{"compound": "ZrS₂Br₂", "space_group": "#12", "system": "two-dimensional crystal, 2 layers", "method": "HSE06+D3", "calculated band gap [eV]": 2.48}
{"compound": "BaSn₃O₄", "space_group": "#190", "system": "Bi_Sn, 1 in 12", "method": "AK13", "net spin moment of the cell [μB]": 0.995, "largest spin moment on one atom [μB]": 0.373}
{"compound": "V₆IrGa", "space_group": "#200", "system": "Li_Ga, 1 in 4", "method": "rMS-RPBEl", "density of states within about 0.4 eV of the Fermi level [states/eV per atom]": 0.900}
{"compound": "ScNbGe", "space_group": "P4/nmm", "system": "(001) surface, 14.8 Å film", "method": "r2SCAN+SOC", "surface energy [J/m²]": 1.11}
{"compound": "Ti6TaSiC4", "space_group": "P-6m2", "method": "MS-PBEl", "density of states within about 0.4 eV of the Fermi level [states/eV per atom]": 0.445}
{"compound": "Ca6Ag5PdAl9", "space_group": "P1", "system": "far pair", "method": "HSE06", "remark": "doubtful: it includes the strain energy of another functional's geometry", "interaction energy of the pair (negative for attraction) [eV]": -0.074}
{"compound": "BaAg₂Al₂", "space_group": "#139", "system": "(100) face, 6.7 Å film", "method": "PBEsol", "work function [eV]": 3.19}
{"compound": "Cu₂TeCl₆", "space_group": "#148", "system": "two-dimensional crystal, 2 layers", "method": "r2SCAN+D3(BJ)", "cleavage energy [J/m²]": 0.26}
{"compound": "ordered Sn₀.₈Ge₀.₂Te", "space_group": "#12", "system": "neutral Liᵢ, 30-atom cell, from the pure elements", "method": "HSE06", "remark": "doubtful: it includes the strain energy of another functional's geometry", "formation energy [eV]": -0.37}
{"compound": "MgCd₅SeTe₅", "space_group": "#6", "system": "S_Te (site 1 of 5), 1 in 10", "method": "optB88-vdW", "remark": "doubtful: the cell isn't fully relaxed", "substitution energy [eV]": -0.59}
{"compound": "TiMo₃S₇Se", "space_group": "#6", "system": "neutral S_Mo (next to 5 S and 1 Se), 24-atom cell", "method": "mBEEF", "density of states within about 0.4 eV of the Fermi level [states/eV per atom]": 0.375}
{"compound": "WFe₄Zn", "space_group": "#216", "system": "neutral Va_Fe, 24-atom cell, from the pure elements", "method": "r²SCAN", "formation energy [eV]": 1.48}
{"compound": "NiBiSe", "space_group": "#198", "system": "neutral Bi_Ni, 24-atom cell, from the pure elements", "method": "HSE06", "remark": "doubtful: it includes the strain energy of another functional's geometry", "formation energy [eV]": 2.14}
{"compound": "Hf₂CSb", "space_group": "#166", "system": "N_C, 1 in 7", "method": "PET-OMat-S (machine-learned potential)", "substitution energy [eV]": -1.12}
{"compound": "Ti₂Ir₃Sn₂", "space_group": "#160", "system": "(112̄0) face, 4.4 Å film", "method": "HSE06", "work function [eV]": 4.14}
{"compound": "Au₂Ag", "space_group": "#141", "system": "neutral Agᵢ, 24-atom cell, Ag-rich", "method": "HSE06", "remark": "doubtful: it includes the strain energy of another functional's geometry", "formation energy [eV]": 4.26}
{"compound": "HfAu₅", "space_group": "#65", "method": "PBEsol", "elastic Debye temperature [K]": 180.8}
{"compound": "L12 TiCo3", "space_group": "Pm-3m", "method": "SCAN", "remark": "doubtful", "net magnetic moment [μB per atom]": 0.72}
{"compound": "Sc₂GeTe₄", "space_group": "#12", "system": "Pb_Ge, 1 in 5", "method": "r2SCAN+SOC", "remark": "doubtful: it includes the strain energy of another functional's geometry", "substitution energy [eV]": -0.69}
{"compound": "Ba₂ZnSi₃", "space_group": "#69", "system": "Al_Zn, 1 in 4", "method": "PBEsol", "substitution energy [eV]": 0.23}
{"compound": "RuRh2Pt", "space_group": "I-4m2", "system": "(100) surface, 9.5 Å film", "method": "TM", "remark": "doubtful", "density of states within about 0.2 eV of the Fermi level [states/eV per atom]": 1.482}
{"compound": "UIrSn", "space_group": "#189", "system": "(101̄0) face, 12.6 Å film", "method": "PBEsol", "work function [eV]": 3.31}
{"compound": "Al₄NPAs₂", "space_group": "#25", "system": "C_N, 1 in 4", "method": "PBEsol", "substitution energy [eV]": 2.59}
{"compound": "RhCoAl₂", "space_group": "#225", "system": "neutral Va_Rh, 32-atom cell, from the pure elements", "method": "HSE06", "remark": "doubtful: it includes the strain energy of another functional's geometry", "formation energy [eV]": 2.86}
{"compound": "ScAlN2", "space_group": "P2/m", "system": "Zn substituting for Al (site 1 of 3), 1 in 8", "method": "PBEsol", "calculated widest gap near the Fermi level [eV]": 0.825, "calculated gap between filled and empty levels [eV]": 0.000}
{"compound": "YScPt₂", "space_group": "#11", "system": "Ta_Y, 1 in 8", "method": "r²SCAN", "lattice constant a [Å]": 5.835, "lattice constant b [Å]": 4.573, "lattice constant c [Å]": 6.246, "mean distance from the doped site to its 14 nearest neighbours [Å]": 3.037, "change in volume per atom [%]": -1.792}
{"compound": "La2Ir2Ni", "space_group": "Immm", "system": "(100) surface, 6.4 Å film", "method": "HSE06", "density of states within about 0.2 eV of the Fermi level [states/eV per atom]": 0.713}
{"compound": "Mg₅Zn₄", "space_group": "#139", "system": "(100) face, 4.4 Å film", "method": "HSEsol", "density of states within about 0.2 eV of the Fermi level [states/eV per atom]": 0.419}
{"compound": "FeCoAl₂", "space_group": "#51", "system": "Ga_Al (next to 2 Co and 6 Fe), 1 in 16", "method": "SevenNet-0 (machine-learned potential)", "substitution energy [eV]": 0.48}
{"compound": "KSrRhH6", "space_group": "F-43m", "system": "Pt substituting for Rh, 1 in 8", "method": "HSE06", "remark": "doubtful", "net spin moment of the cell [μB]": 0.250, "largest spin moment on one atom [μB]": 0.027}
{"compound": "LaRuPd₂Al₄", "space_group": "#166", "system": "neutral Alᵢ, 32-atom cell", "method": "HSE12s", "density of states within about 0.4 eV of the Fermi level [states/eV per atom]": 0.348}
{"compound": "C14 Laves phase Na₂Ba", "system": "In_Na (site 1 of 2), 1 in 24", "method": "PET-OMat-S (machine-learned potential)", "substitution energy [eV]": -0.57}